First-principles data

When Cu$_2$GaO$_4$(110) (space group I4$_1$/amd, No. 141) is calculated with r2SCAN, the surface energy per unit area is 1.0 J m-2.
We ran r2SCAN on BaCaYRu$_4$Si$_4$(100) (space group Cmmm, No. 65) and found that its surface energy per unit area is 0.2 J m-2.